Computed values

| formula | symmetry | system | theory | remark | result |
|---|---|---|---|---|---|
| cubic Al1 In7 P8 | F-43m | V_{P} center, atomic position 16e: 0.88, 0.88, 0.88 | r²SCAN+rVV10 with HSE06 band edges | - | unpaired electron count at charge +1 0.00; unpaired electron count at charge 0 1; unpaired electron count at charge -1 0.00 |
| rhodonite (manganese(II) metasilicate) | - | (1-11) slab, top layer O (out of MnO2), then Mn (out of MnSiO2), O (out of MnO), Mn (out of MnO), SiO2 (out of MnSiO2), O, MnO (out of MnO2) and MnSiO, from the bulk band edges | HSE06 hybrid DFT | - | VBM depth below vacuum 6.42 eV |
| monoclinic C1 F1 La1(010) | C2/m | top layer C1 F1 La1, then C1 F1 La1 | r2SCAN meta-GGA | - | E_surf 1.01 J/m² |
| cubic As1 Ru1 V1 | F-43m | v_{Ru} center, defect formation energy minimized over growth conditions | r²SCAN with HSE06 band edges | further charges may be stable | E_form at the VBM (q = +2) 1.00 eV |
| triclinic C16H12N2O8 | P-1 | - | r²SCAN+rVV10 | - | NN C–H separation 1.08 Å; NN C–O separation 1.21 Å; NN O–N separation 1.23 Å; nearest-neighbour C–C distance 1.38 Å |
| monoclinic Ga4 O8 Ti1 | C2/m | Nb_{Ti} center | r²SCAN with HSE06 band edges | further charges may be stable | unpaired electron count at charge +1 0.00; unpaired electron count at charge 0 1 |
| hexagonal B1 O3 P1 Sr3(10-11) | P63/mmc | top layer a half-occupied layer of P, then Sr, from the bulk band edges | r2SCAN meta-GGA | - | CBM depth below vacuum 0.39 eV |
| rhombohedral Cd4 Se5 Zn1 | R3m | Fe_{Zn} center | r²SCAN+rVV10 with HSE06 band edges | - | PL FWHM (300 K, electron capture, initial charge +1) 0.27 eV |